First-principles data

With PBEsol ΔSCF on r2SCAN+rVV10 geometries, we obtain for a surface Co atom (bonded to 9 Co, and to As of the adsorbate; 0.1 Å above the adsorbate-free surface's top heavy atom) beside intact adsorbed AsH3 on bare Co(0001) slab (adsorbed at a surface density of 1.19 × 10¹⁴ per cm²) (remark: its lab check passed, but had no case like this; its calibration, in a metal, may not carry over; at best metastable, as a reacted form is lower; about the mean of a spin-split line) a Co 2p3/2 binding energy (referenced to the Fermi level, calibrated to one measured line) of 778.29 eV.